DFT results

We ran r2SCAN+rVV10 on CdSnAs$_2$ (110) with a CdZnTe$_2$ (112) [zincblende (110)] overlayer, lattice match 2 (remark: not checked against measurements) and found that its ΔE$_v$ (CdZnTe$_2$ relative to CdSnAs$_2$) is -0.04 eV and its ΔE$_c$ (CdZnTe$_2$ relative to CdSnAs$_2$) is 1.08 eV.